1. VHf3C4 (space group Pm-3m, no. 221): r2SCAN volume per atom 12 Å³ per atom
2. WTiSe4 (space group P-3m1): PBE+D3(BJ) crystallographic density Dx 7.422 g/cm³, nearest-neighbor distance averaged over all atoms 2.543 Å, unit-cell parameter a 3.354 Å, c 25.15 Å, Ti-site bond length averaged over the 6 nearest neighbours 2.538 Å
3. ordered CdSe0.5Te0.5 (space group Cm, no. 8): r2SCAN Cd-site bond length averaged over the 6 nearest neighbours 2.964 Å
4. Hg2ZnTe3 (space group C2), -0.5% uniaxial strain along [100]: PBE calculated bandgap energy 0.6 eV